Calculated properties

Within r2SCAN+D3(BJ), SiSSe (space group No. 65) (2 GPa) (remark: without LO-TO splitting) is found to have a highest Γ-point phonon frequency of 606 1/cm. WB4 (space group P63/mmc) was studied in HSE06, where its electronic density of states near the Fermi level (within about 0.2 eV) equals 0.081 states/eV per atom. Within PBEsol, Zn2Ga2Sn2BiSb5 (space group No. 5) (remark: without LO-TO splitting) is found to have a highest Γ-point phonon frequency of 205 1/cm. Within rVV10, AgNCO (space group No. 11) (-4.5% [100] uniaxial strain) is found to have a calculated minimum direct band gap of 3.022 eV.